formula, space group, case, theory, remark, result
HfAu, Pmma, -, HSE06 hybrid DFT, -, density of states within about 0.2 eV of the Fermi level 0.836 states/eV per atom; mean Fermi velocity 3.913 10⁵ m/s
Si7C, Amm2, +3.38% shear strain between [100] and [001], DFT (PBEsol), -, density of states within about 0.2 eV of the Fermi level 0.118 states/eV per atom; energy relative to the unstrained cell 4.547 meV/atom; shear stress 2.483 GPa
Fe5Ni, P4/mmm, "+3% uniaxial strain along [001], other dimensions held", rev-vdW-DF2, not the ground state, density of states within about 0.2 eV of the Fermi level 0.876 states/eV per atom; spin polarisation near the Fermi level -30.49 %; largest spin moment on one atom 2.472 μB
V2Zn2C, R-3m, -, rMS-RPBEl, -, density of states within about 0.2 eV of the Fermi level 0.567 states/eV per atom
V2Zn5Fe, C222, -, DFT (PBEsol), doubtful: two programs disagree under PBEsol, density of states within about 0.2 eV of the Fermi level 0.583 states/eV per atom; largest spin moment on one atom 1.785 μB
Ga3NPSb, P3m1, -, DFT (PBEsol), doubtful, density of states within about 0.2 eV of the Fermi level 0.209 states/eV per atom
BaAu2In2, I4/mmm, -, WC, -, density of states within about 0.2 eV of the Fermi level 0.600 states/eV per atom
PbNbO3, Pm-3m, -, LDA (VWN), -, density of states within about 0.2 eV of the Fermi level 0.399 states/eV per atom
PtAu3, C2/m, "+2.4% biaxial strain in the (001) plane, other dimensions held", r2SCAN+SOC, "doubtful: the average over energy may be far from the value at the Fermi level itself, and can even change the other way", density of states within about 0.2 eV of the Fermi level 0.407 states/eV per atom
NbTe2, R3m, -, rVV10, -, density of states within about 0.2 eV of the Fermi level 1.025 states/eV per atom; mean Fermi velocity 2.359 10⁵ m/s
Ca2Au2PSb, P3m1, at 1 GPa, DFT (PBEsol), -, density of states within about 0.2 eV of the Fermi level 0.099 states/eV per atom
Hg5Se3Te2, C2/m, -, GAM, -, density of states within about 0.2 eV of the Fermi level 0.433 states/eV per atom